Simulation summary

According to HSE06 hybrid DFT, Cu2W4O13 (C2/m) has a net magnetization of 0.0 μ_B/atom.

At the r2SCAN+rVV10 level, Li2HgSiTe4 (I-4) shows a net magnetization of 0.0 μ_B/atom.

According to r2SCAN meta-GGA, CaGa2O5Pt (Cmcm) has a net magnetization of 0.0 μ_B/atom.

At the r2SCAN meta-GGA level, Na7O6V (P2_13) shows a net magnetization of 0.0 μ_B/atom.